Computed values

## hydroxylated m-ZrO₂(1̄11) at a bridging OH coverage of 4.5 nm⁻², surface Zr atom (bonded to 6 O, and to F of the adsorbate; 1.7 Å below the adsorbate-free surface's top heavy atom; one of 3 alike) beside reacted NF3 (split into NO (with O from the slab, with no bond to the surface) and 3 × F (on Zr)), coverage 0.75 per nm²
HSE06 ΔSCF on r²SCAN+rVV10 geometries results
remark: its lab check passed, but had no case like this; other products may be lower; less sure for a transition metal in a compound
core-level Zr 3d5/2 binding-energy shift (relative to the substrate's own line): 0.28 eV